Computed values

ZrOsSi [Pnma] was studied in r²SCAN, where its small-sphere absorption in water over the 400–700 nm range equals 9.8 μm²/μm³ and its small-sphere absorption in water over the 700–1350 nm range equals 4.0 μm²/μm³.
Within r²SCAN, AuSbAs [P213] is found to have an elastic constant C11 of 145 GPa, an elastic constant C12 of 62.9 GPa and an elastic constant C44 of 27.4 GPa.
Within r²SCAN + spin-orbit coupling, Rb4P2S6 [P21/c] is found to have an energy separation of the spin-split valence bands of 0.00 meV, a spin-splitting coefficient α_VB of 0.00 eV Å, an energy separation of the spin-split conduction bands of 0.00 meV and a conduction band spin splitting parameter α_c of 0.00 eV Å.
Ba2LaFe3O8 [P4/mmm] was studied in r²SCAN+U, where its electric field gradient V_zz at Ba equals 4.62 ×10²¹ V/m², its Ba quadrupolar asymmetry parameter η_Q equals 0.00, its magnitude of C_Q(Ba) equals 26.4 MHz, its frequency of the uppermost Ba NQR line equals 13.2 MHz, its electric field gradient V_zz at La equals -8.08 ×10²¹ V/m² and its La quadrupolar asymmetry parameter η_Q equals 0.00.
ordered Cs0.8K0.2F [I4/m] was studied in r²SCAN + spin-orbit coupling, where its r2SCAN-calculated gap including spin-orbit effects equals 6.16 eV.
Within r²SCAN+rVV10, RbAgPuS3 [Cmcm] is found to have a DOS effective mass m_d* of the conduction band of 6.4 m_0, a N_c at room temperature of 4.1e+20 cm⁻³, an energy separation to the next conduction band of the same spin of 0.00 eV, a hole mass of 1.8 m_0, a hole DOS mass m_dh of 2.9 m_0 and a 300 K effective density of valence-band states N_V of 1.2e+20 cm⁻³.
VMn4Zn10 [C2/m] was studied in r²SCAN, where its distance between nearest zinc atoms equals 2.43 Å, its shortest V–Mn bond length equals 2.69 Å and its distance between nearest manganese atoms equals 2.73 Å.
Within r²SCAN, Ca2Ni6SiB [R-3m] is found to have an unscreened Drude plasma frequency ħω_p of 2.50 eV, a lowest bare plasma energy over all polarisations of 2.33 eV, an energy of the lowest-lying plasmon of 13.04 eV, a localised surface plasmon Q factor (−ε_1/ε_2) for 633 nm light of 0.39, an absorptance averaged over the solar spectrum in the opaque limit of 38 % and a fraction of daylight transmitted by a 10-nm-thick film of 30 %.
Within r²SCAN, Hf3Co4Zn [R-3m] is found to have a small-sphere absorption in water over the 400–700 nm range of 11 μm²/μm³ and a small-sphere absorption in water over the 700–1350 nm range of 6.2 μm²/μm³.
Within r²SCAN + spin-orbit coupling, NaBeVO4 [I-4] is found to have an energy separation of the spin-split valence bands of 0.00 meV and an energy separation of the spin-split conduction bands of 0.00 meV.
NaTl [Cmcm] was studied in r²SCAN (remark: elastically unstable), where its elastic constant C11 equals 24.0 GPa, its elastic constant C12 equals 16.7 GPa, its elastic constant C13 equals 11.6 GPa, its elastic constant C22 equals 32.1 GPa, its elastic constant C23 equals 4.3 GPa and its elastic constant C33 equals 42.5 GPa.
C18H18N4O8S2Zn [P-1] was studied in r²SCAN+rVV10, where its elastic constant C45 equals 3.2 GPa, its elastic constant C46 equals 1.5 GPa and its elastic constant C56 equals 3.4 GPa.
Ba3Bi2MnO9 [P-3m1] was studied in r²SCAN+U, where its elastic constant C11 equals 228 GPa, its elastic constant C12 equals 80.4 GPa, its elastic constant C13 equals 78.6 GPa, its elastic constant C33 equals 229 GPa, its elastic constant C44 equals 73.1 GPa and its elastic constant C14 equals 0.0 GPa.
BaGeS2 [P21/c] was studied in r²SCAN+rVV10, where its number of 5p electrons per barium atom in filled states equals 6.0, its band center ε_5p − E_VBM of occupied Ba states equals -12.36 eV, its number of 4s electrons per germanium atom in filled states equals 1.7, its band center ε_4s − E_VBM of occupied Ge states equals -6.78 eV, its number of 4p electrons per germanium atom in filled states equals 2.2 and its number of 3p electrons per sulfur atom in filled states equals 4.9.
Within r²SCAN, Pt2NiAl [P4/mmm] is found to have an interband ε_2 at 0.5 eV of 19, an interband ε_2 at 0.75 eV of 27, an interband ε_2 at 1 eV of 37, an interband ε_2 at 1.25 eV of 43, an interband ε_2 at 1.5 eV of 35 and an interband ε_2 at 2 eV of 36.
Fe2Pd [Fd-3m] was studied in r²SCAN, where its incompressibility equals 173 GPa.